Computed values

| formula | symmetry | system | theory | unit-cell edge length a [Å] | unit cell dimension b [Å] | unit cell dimension c [Å] | doped-site bond distance d_avg, averaged over the 4 nearest neighbours [Å] | change in average atomic volume [%] |
|---|---|---|---|---|---|---|---|---|
| ordered In0.375Ga0.5Al0.125P | #6 | Zn on the Ga site (site 2 of 4), sublattice concentration 1/8 | DFT (PBE) | 6.974 | 3.980 | 13.33 | 2.397 | -0.244 |